Computed values

Compound	Case	Method	Remark	Result
SiOCH model surface of methylated a-SiO2 (2.8 Si-CH3/nm², 1.4 OH/nm²)	reaction O-H* + NiCp2 → O-Ni(C5H5)* + CpH (NiCp2 = bis(cyclopentadienyl)nickel) at a full inhibitor layer of (dimethylamino)trimethylsilane (bound by SiMe3(NMe2) + H* → SiC3H9* + C2H7N; 0.7 per nm²), 1.45 nm² surface unit cell	r2SCAN+rVV10	one patch of a glass that a learned potential made; the slab may have a lower form	reacting H···C separation at the transition state 1.38 Å; reacting Ni···O separation at the transition state 1.91 Å; reacting O···H separation at the transition state 1.25 Å; shortest reacting Ni–C bond distance in the transition-state structure, of 5 2.15 Å; longest of the 5 reacting Ni–C distances at the transition state 3.45 Å
OH-terminated disordered RuO2 layer on Ru(0001) at 3.8 OH/nm², modelling native ruthenium oxide	reaction O-H* + Ru(tmm)(CO)3 → O-Ru(CO)3(tmm·H)* (Ru(tmm)(CO)3 = tricarbonyl(trimethylenemethane)ruthenium) at a full inhibitor layer of pyridine (bound by pyridine → pyridine*; 1.9 per nm²), 1.57 nm² surface unit cell	r2SCAN+rVV10	one patch of a glass that a learned potential made; the reference layer relaxed to a lower form	reacting H···C separation at the transition state 1.29 Å; reacting Ru···O separation at the transition state 2.99 Å; reacting O···H separation at the transition state 1.39 Å; reacting Ru···C separation at the transition state 2.55 Å